Computed values

CaMg3Si2 in Pn-3m by r²SCAN -> formation energy -0.21 eV per atom
orthorhombic PbSn2SiO8 in Imm2, No. 44 by r²SCAN -> hole mass (harmonic mean over directions) 1.510 m_e